Calculated properties

formula  system  theory  remark  result
F_O defect in amorphous InGaZnO4 with a low mass density of 5.53 g cm⁻³  at an O site originally bonded to Ga at 1.91 Å, Zn at 2.01 Å, Zn at 2.03 Å, Zn at 2.19 Å  r²SCAN  a learned potential made the glass; not checked against measurements; one site in one model; in a larger cell the conduction band may take its electrons  transition level (-/+) below E_c -0.66 eV
oxygen interstitial defect in amorphous In-Ga-Zn oxide of metal composition In:Ga:Zn = 1:4:1  at a site where it rests at charge 0 as a peroxide ion, with O bonded to Ga at 1.84 Å, Zn at 2.04 Å, and O bonded to In at 2.22 Å, Ga at 2.28 Å  HSE06 (relaxed in HSE06)  a learned potential made the glass; not checked against measurements, and a related check on crystals missed; one site in one model; includes a lasting rearrangement of the glass; a lower form of another sort isn't counted  acceptor level (-/0) below E_c 1.08 eV; double acceptor level (2-/-) below E_c 2.10 eV; acceptor ionization energy (-/0) 1.73 eV; double acceptor level (2-/-) above E_v 0.71 eV
N on O's site in amorphous In-Ga-Zn oxide (In:Ga:Zn = 4:1:1)  at an O site originally bonded to In at 2.07 Å, In at 2.10 Å, In at 2.23 Å  HSE06 (relaxed in HSE06)  a learned potential made the glass; not checked against measurements, and a related check on crystals missed; the RPA puts such levels lower in energy; one site in one model  transition level (-/+) below E_c 0.12 eV
oxygen interstitial defect in amorphous In-Ga-Zn oxide of metal composition In:Ga:Zn = 1:3:2  at a site where it rests at charge 0 as a peroxide ion, with O bonded to Ga at 1.87 Å, Zn at 2.06 Å, Zn at 2.44 Å, and O bonded to Zn at 1.94 Å, Zn at 1.99 Å  HISS  a learned potential made the glass; not checked against measurements, and a related check on crystals missed; a single hole may be bound too weakly; one site in one model  acceptor level (-/0) below E_c 0.62 eV; double acceptor level (2-/-) below E_c 2.35 eV; acceptor ionization energy (-/0) 3.20 eV; double acceptor level (2-/-) above E_v 1.48 eV
molecular O2 at an interstitial site in a-Ga-Zn-O (Ga:Zn atomic ratio 1:5)  at a site beside a void where it rests at charge 0 as a triplet O2 molecule, with O bonded to no metal, and O bonded to Zn at 2.38 Å  HSE06 (relaxed in HSE06)  a learned potential made the glass; not checked against measurements, and a related check on crystals missed; one site in one model; includes a lasting rearrangement of the glass  transition level (2-/0) below E_c 0.99 eV; double acceptor level (2-/-) below E_c 0.73 eV
interstitial O in amorphous In-Zn-O with an In/Zn atomic ratio of 5/1  at a site where it rests at charge 0 as a peroxide ion, with O bonded to In at 2.26 Å, In at 2.33 Å, and O bonded to Zn at 2.06 Å, In at 2.29 Å, In at 2.36 Å  HISS  a learned potential made the glass; not checked against measurements, and a related check on crystals missed; one site in one model  transition level (2-/0) below E_c 0.86 eV; transition level (2-/0) above E_v 1.77 eV
interstitial H in amorphous In-Ga-O with an In/Ga atomic ratio of 3/1  180-atom sample no. 5  HSE06 (relaxed in HSE06)  a learned potential made the glass; not checked against measurements; the RPA puts such levels lower in energy  E_c − E(+1/-1) between the ground-state sites of the two charge states (q = -1: hydride only) -1.24 eV; energy of the conduction band minimum relative to the (+1/-1) transition level, between each charge state's most favourable site -0.80 eV
oxygen interstitial defect in amorphous In-Ga-Zn oxide of metal composition In:Ga:Zn = 1:2:1  at a site where it rests at charge 0 as a peroxide ion, with O bonded to Zn at 2.03 Å, In at 2.17 Å, and O bonded to In at 2.18 Å, In at 2.25 Å, In at 2.52 Å  HISS  a learned potential made the glass; not checked against measurements, and a related check on crystals missed; one site in one model  transition level (2-/0) below E_c 1.90 eV; transition level (2-/0) above E_v 1.73 eV